compound & symmetry & system & theory & remark & result & observed \\
\hline
NbMoCN & No. 160 & at a pressure of 2.5 GPa & DFT-r2SCAN & - & lowest Γ-point phonon frequency excluding acoustic modes (imaginary reported as negative) 163.8 1/cm & - \\
rhombohedral LaCuO3 & - & - & DFT-r2SCAN & - & lowest Γ-point phonon frequency excluding acoustic modes (imaginary reported as negative) 55.21 1/cm & - \\
ScNbO4 & No. 12 & +2.4% (001) biaxial strain, out-of-plane dimension fixed & MACE-MPA-0 (machine-learned potential) & - & lowest Γ-point phonon frequency excluding acoustic modes (imaginary reported as negative) 35.45 1/cm & - \\
GaGe3C3N & No. 6 & - & DFT-PBEsol & - & lowest Γ-point phonon frequency excluding acoustic modes (imaginary reported as negative) 144.5 1/cm; relative permittivity εr (electronic contribution, averaged over directions) 7.506; orientationally averaged refractive index in the long-wavelength limit 2.740 & - \\
NaO3 & P21 & -1% uniaxial strain along [001] & PET-OMat-S (machine-learned potential) & - & lowest Γ-point phonon frequency excluding acoustic modes (imaginary reported as negative) 86.72 1/cm & - \\
Hf3RuCN3 & No. 221 & - & SG4 & - & lowest Γ-point phonon frequency excluding acoustic modes (imaginary reported as negative) -120.7 1/cm & - \\
Zr2TiCu & No. 123 & +2% isotropic strain within the (100) plane & SevenNet-0 (machine-learned potential) & - & lowest Γ-point phonon frequency excluding acoustic modes (imaginary reported as negative) 93.20 1/cm & - \\
Cd4SbAsI2 & No. 82 & - & PET-OMat-S (machine-learned potential) & - & lowest Γ-point phonon frequency excluding acoustic modes (imaginary reported as negative) 22.86 1/cm & - \\
Ga3AlPSb3 & Cm & +2% biaxial strain in the (010) plane & DFT-PBEsol & - & lowest Γ-point phonon frequency excluding acoustic modes (imaginary reported as negative) 47.82 1/cm & - \\
CaZn4Se5 & No. 119 & - & PET-MAD-S 1.6 (machine-learned potential) & - & lowest Γ-point phonon frequency excluding acoustic modes (imaginary reported as negative) 27.45 1/cm & - \\
HfNi2P2 & No. 139 & - & DFT-HSE06 & - & lowest Γ-point phonon frequency excluding acoustic modes (imaginary reported as negative) 126.3 1/cm & - \\
SiGe3O8 & No. 81 & -1.2% isotropic strain within the (001) plane & DFT-HSE06 & - & lowest Γ-point phonon frequency excluding acoustic modes (imaginary reported as negative) 41.79 1/cm & - \\
alpha-GeTe & No. 160 & at a pressure of 2 GPa & DFT-PBEsol & - & lowest Γ-point phonon frequency excluding acoustic modes (imaginary reported as negative) 68.15 1/cm; lattice contribution to the c-axis thermal conductivity at 300 K 5.389 W/mK & GeTe (R3m): thermal conductivity 3 W/(m K) (1e+21 carriers per cm³, 300 K, lattice part, pristine, p-type) \\
NbNiCu2 & No. 59 & - & DFT-PBEsol & - & lowest Γ-point phonon frequency excluding acoustic modes (imaginary reported as negative) 115.8 1/cm; electron-phonon coupling parameter 0.395; electron mean free path at 300 K 4.339 nm & - \\
Sr2LaAgF8 & No. 139 & - & DFT-PBEsol & - & lowest Γ-point phonon frequency excluding acoustic modes (imaginary reported as negative) 71.36 1/cm; relative permittivity εr (electronic contribution, averaged over directions) 2.539; orientationally averaged refractive index in the long-wavelength limit 1.593; birefringence n∥ − n⊥ relative to the optic axis -0.007 & - \\
ScWO4 & No. 65 & - & PET-OMat-S (machine-learned potential) & doubtful: it relaxed to a cell whose proportions differ from the given one's by over 8% & lowest Γ-point phonon frequency excluding acoustic modes (imaginary reported as negative) 99.10 1/cm & - \\